## ordered Ga0.5Al0.5ScO3 in R3, no. 146
DFT-PBEsol results
ΔE_mix vs. R3 GaAl3O6 and R3 GaSc3O6: 16.24 meV/atom